Computed values

| crystal | symmetry | system | functional | result | experimental value |
|---|---|---|---|---|---|
| SnSi2CGe2 | P3m1 | at 15 GPa | r²SCAN | average volume per atom 17 Å³ per atom | - |
| Hg1 Se2 Zn1 | C2/m, no. 12 | - | r²SCAN+rVV10 | density of states within about 0.2 eV of the Fermi energy 0.345 states/eV per atom | - |
| S6 Ti1 W1 Zr1 | - | two-dimensional crystal | r²SCAN | density of states within about 0.2 eV of the Fermi energy 0.594 states/eV per atom | - |
| HfNbTi2O8 | Cm | -1.6% biaxial strain in the (100) plane | SevenNet-l3i5 (machine-learned potential) | total energy per atom referenced to zero strain 4.669 meV/atom; half-trace of the in-plane stress tensor (compression negative) -3.473 GPa | - |
| alpha-quartz SiO2 | P3221 | at 1.5 GPa | GGA-PBEsol | average electron effective mass 0.49 m0 | SiO2 (amorphous): electron mass = 0.5 m_e (film, tunnelling effective mass, thermally grown thin oxide, Fowler-Nordheim tunnelling) |
| Se1 Te1 Zn2 | P3m1, no. 156 | - | Stillinger-Weber (force field) | incompressibility 78 GPa | - |
| TaVO5 | Pmn21 | -1.5% biaxial strain in the (100) plane | PET-OMat-S (machine-learned potential) | total energy per atom referenced to zero strain 4.846 meV/atom; half-trace of the in-plane stress tensor (compression negative) -4.042 GPa | - |
| Li1 O3 Ta1 | P4/mbm, no. 127 | - | GGA-PBEsol | crystal density 6.984 g/cm^3; ⟨dNN⟩ 2.045 angstrom; a 5.359 angstrom; unit cell dimension c 3.906 angstrom; closest interatomic contact involving tantalum 1.953 angstrom | Li1 O3 Ta1 (R3c): density = 7.4564 g/cm³ (single crystal) |
| wurtzite SiGe | P63mc, no. 186 | ε_[1-100] = -2%, uniaxial | Tersoff (force field) | lowest optical phonon frequency at Γ (imaginary shown as negative) 126.8 1/cm | - |
| Ni3 Pd1 | C2/m, no. 12 | - | EAM (force field) | shear modulus (VRH average) 59.91 GPa; aggregate Young's modulus Y (VRH) 159.3 GPa; VRH Poisson's ratio 0.330; longitudinal sound velocity vl (polycrystalline) 4.913 km/s; shear sound speed (polycrystalline) 2.478 km/s; Debye temperature (elastic) 361.1 K | - |
| Fe4 Nb1 Sc1 | P-6m2, no. 187 | pressurized to 5 GPa | r²SCAN | density of states within about 0.4 eV of the Fermi energy 0.607 states/eV per atom; electron spin polarization in an energy window around EF 5.74 %; largest atomic spin magnetic moment 2.358 μ_B | - |
| GaB4N5 | R3m | +2% biaxial strain in the (10-10) plane, other dimensions held | GFN1-xTB (tight binding) | hole effective mass mh* harmonically averaged over directions 2.863 m0; total energy per atom referenced to zero strain 12.18 meV/atom; half-trace of the in-plane stress tensor (compression negative) 13.25 GPa | - |